{"compound": "double perovskite La2MgTiO6", "method": "r2SCAN", "shear modulus G [GPa]": 91, "elastic modulus [GPa]": 229}
{"compound": "AcAl2N3", "space_group": "Cmc21", "method": "r2SCAN", "shear modulus G [GPa]": 77, "elastic modulus [GPa]": 197}
{"compound": "BaPtSb", "space_group": "P-6m2", "method": "r2SCAN", "shear modulus G [GPa]": 24, "elastic modulus [GPa]": 65}
{"compound": "BaLaAlO4", "space_group": "P212121", "method": "r2SCAN", "shear modulus G [GPa]": 56, "elastic modulus [GPa]": 144}
{"compound": "Al2TeO6", "space_group": "Pnma", "method": "r2SCAN", "shear modulus G [GPa]": 87, "elastic modulus [GPa]": 214}
{"compound": "La5Ta2O12", "space_group": "C2/m", "method": "r2SCAN", "shear modulus G [GPa]": 56, "elastic modulus [GPa]": 148}
{"compound": "SrZr2N3", "space_group": "P-3m1", "method": "PBEsol", "shear modulus G [GPa]": 135, "elastic modulus [GPa]": 328}
{"compound": "GeSi", "space_group": "P-3m1", "method": "r2SCAN", "shear modulus G [GPa]": 62, "elastic modulus [GPa]": 150}
{"compound": "MnSc2Hf2N5", "space_group": "C2/m", "method": "r2SCAN", "shear modulus G [GPa]": 158, "elastic modulus [GPa]": 381}
{"compound": "SrGeF6", "space_group": "R-3", "method": "r2SCAN", "shear modulus G [GPa]": 30, "elastic modulus [GPa]": 75}
{"compound": "DyCu31O48", "space_group": "R3", "method": "r2SCAN+U", "shear modulus G [GPa]": 90, "elastic modulus [GPa]": 234}
{"compound": "W5NiSi10P20", "space_group": "Cmc21", "method": "r2SCAN+rVV10", "shear modulus G [GPa]": 53, "elastic modulus [GPa]": 131}
{"compound": "ordered RuGe0.25Si0.75", "space_group": "R3", "method": "r2SCAN", "shear modulus G [GPa]": 107, "elastic modulus [GPa]": 275}
{"compound": "K2(NO2)(NO3)", "space_group": "Pmn21", "method": "r2SCAN", "shear modulus G [GPa]": 6, "elastic modulus [GPa]": 16}
{"compound": "K4ZnO3", "space_group": "P-1", "method": "r2SCAN", "shear modulus G [GPa]": 11, "elastic modulus [GPa]": 30}
{"compound": "Ba3VO5", "space_group": "I4/mcm", "method": "r2SCAN+U", "shear modulus G [GPa]": 35, "elastic modulus [GPa]": 92}